Compound	Case	Method	Remark	Result
gas-phase reaction Cu(mmp) → Cu + mmp	mmp: 1-methoxy-2-methyl-2-propoxo	a collision-limit estimate on PBE0-D3(BJ)	not checked against measurements	log10 of the upper-bound first-order rate constant (s⁻¹) in the high-pressure limit at 200 °C -10.8; log10 of the upper-bound first-order rate constant (s⁻¹) in the high-pressure limit at 300 °C -6.0; log10 of the upper-bound first-order rate constant (s⁻¹) in the high-pressure limit at 400 °C -2.6
gas-phase reaction [GaMe2Cl]2 → 2 GaMe2Cl	-	a collision-limit estimate on ωB97M(2)//PBE0-D3(BJ)	not checked against measurements	log10 of the upper-bound first-order rate constant (s⁻¹) in the high-pressure limit at 200 °C 6.9; log10 of the upper-bound first-order rate constant (s⁻¹) in the high-pressure limit at 300 °C 8.9; log10 of the upper-bound first-order rate constant (s⁻¹) in the high-pressure limit at 400 °C 10.3
gas-phase reaction Mg(iPrCp)2 → Mg(iPrCp) + iPrCp	-	a collision-limit estimate on r²SCAN-D4//PBE0-D3(BJ)	not checked against measurements	log10 of the upper-bound first-order rate constant (s⁻¹) in the high-pressure limit at 200 °C -13.7; log10 of the upper-bound first-order rate constant (s⁻¹) in the high-pressure limit at 300 °C -7.6; log10 of the upper-bound first-order rate constant (s⁻¹) in the high-pressure limit at 400 °C -3.2
gas-phase reaction TiH → Ti + H	-	a collision-limit estimate on r²SCAN-D4//PBE0-D3(BJ)	not checked against measurements; a ground state's spin is unsure	log10 of the upper-bound first-order rate constant (s⁻¹) in the high-pressure limit at 200 °C -16.4; log10 of the upper-bound first-order rate constant (s⁻¹) in the high-pressure limit at 300 °C -10.9; log10 of the upper-bound first-order rate constant (s⁻¹) in the high-pressure limit at 400 °C -7.0
gas-phase reaction AlMeCl2 → AlCl2 + Me	-	a collision-limit estimate on r²SCAN-D4//PBE0-D3(BJ)	not checked against measurements	log10 of the upper-bound first-order rate constant (s⁻¹) in the high-pressure limit at 200 °C -17.7; log10 of the upper-bound first-order rate constant (s⁻¹) in the high-pressure limit at 300 °C -11.5; log10 of the upper-bound first-order rate constant (s⁻¹) in the high-pressure limit at 400 °C -7.1
gas-phase reaction AlCl3(CO) → AlCl3 + CO	-	a collision-limit estimate on ωB97M-V//PBE0-D3(BJ)	not checked against measurements	log10 of the upper-bound first-order rate constant (s⁻¹) in the high-pressure limit at 200 °C 12.1; log10 of the upper-bound first-order rate constant (s⁻¹) in the high-pressure limit at 300 °C 13.0
gas-phase reaction MoO2Cl2(OMe2) → MoO2Cl2 + Me2O	-	a collision-limit estimate on PBE0-D3(BJ)	not checked against measurements; at the collision or kT/h limit	log10 of the upper-bound first-order rate constant (s⁻¹) in the high-pressure limit at 200 °C 13.0
gas-phase reaction Cu(acac) → Cu + acac	acac: acetylacetonato	a collision-limit estimate on ωB97M-V//PBE0-D3(BJ)	not checked against measurements	log10 of the upper-bound first-order rate constant (s⁻¹) in the high-pressure limit at 200 °C -19.1; log10 of the upper-bound first-order rate constant (s⁻¹) in the high-pressure limit at 300 °C -12.7; log10 of the upper-bound first-order rate constant (s⁻¹) in the high-pressure limit at 400 °C -8.2